First-principles data

TASK gives a stack of pseudomorphic Si0.75Ge0.25 on Si(001) (interface #2) (remark: not checked against measurements) a conduction band offset (CBM of Si less that of Si0.75Ge0.25) of -0.07 eV. HSE06 predicts that a stack of pseudomorphic Al0.25Ga0.75N on GaN(0001) (interface 2, the N face, (000-1), of GaN against Al0.25Ga0.75N) (remark: the alloy is an ordered stand-in; not checked against measurements) has a conduction band offset (CBM of Al0.25Ga0.75N less that of GaN) of 0.29 eV.